First-principles data

We ran r2SCAN+SOC on conduction electrons in AuO3Se [P-1] (remark: The undoped crystal's own electrons and holes change the coefficient by 10 μV/K or more up to 10¹⁸ per cm³ at 900 K, and the second set's often at heavier doping and lower temperature too. Those values hang on the gap, and on giving electrons and holes the same relaxation time. r2SCAN usually makes a gap too narrow. HSE06 gives these bands a gap of 2.17 eV) and found that its thermopower at 600 K for a doping level of 1e+18 cm⁻³ is -762 uV/K, its thermopower at 600 K for a doping level of 1e+19 cm⁻³ is -564 uV/K, its thermopower at 600 K for a doping level of 1e+20 cm⁻³ is -366 uV/K and its thermopower at 600 K for a doping level of 1e+21 cm⁻³ is -175 uV/K.
When BiOSbSr4 [I4mm] is calculated with r2SCAN+rVV10, the mean onsite force constant of the strontium atoms is 73 N/m, the mean onsite force constant of the bismuth atoms is 64 N/m, the mean onsite force constant of the antimony atoms is 73 N/m and the mean onsite force constant of the oxygen atoms is 86 N/m.
When ZnSnSb2 (zinc tin antimonide) [I-42d] is calculated with r2SCAN+rVV10, the E_f is -0.1 eV/atom.
We ran r2SCAN+U on Ge2MnO6 [P42/mnm] (at 300 kelvin) and found that its a-axis lattice thermal conductivity of a single 100 nm grain is 18 W/m-K, its intragranular κ_lat along the b axis (grain size 100 nm) is 18 W/m-K and its κL ∥ c (within one 100 nm grain) is 22 W/m-K.
When O7RuY3 [Amm2] is calculated with r2SCAN, the rms displacement u_rms of Y along [100] at T = 298 K is 0.066 Å, the RMS atomic displacement (Y, b axis, 298 K) is 0.070 Å, the rms vibrational amplitude of yttrium in the c direction at 298 K is 0.091 Å, the rms displacement u_rms of Ru along [100] at T = 298 K is 0.050 Å, the RMS atomic displacement (Ru, b axis, 298 K) is 0.053 Å and the rms vibrational amplitude of ruthenium in the c direction at 298 K is 0.071 Å.
We ran r2SCAN on CdEr2S4 spinel and found that its highest polar longitudinal optical phonon frequency is 325 cm⁻¹.
We ran r2SCAN+SOC on conduction electrons in BaS5Sn2 [Pccn] and found that its highest power factor normalised by the relaxation time at 300 K is 5.4 ×10¹⁰ W/(m K² s), its highest power factor normalised by the relaxation time at 600 K is 11 ×10¹⁰ W/(m K² s) and its highest power factor normalised by the relaxation time at 900 K is 14 ×10¹⁰ W/(m K² s).
We ran r2SCAN on MgZnNI [Pnma] and found that its vibrational free energy at 50 K is 47 meV/atom, its vibrational free energy at 100 K is 43 meV/atom, its vibrational free energy at 200 K is 24 meV/atom, its vibrational free energy at 298 K is -4 meV/atom, its vibrational free energy at 600 K is -128 meV/atom and its vibrational free energy at 1000 K is -350 meV/atom.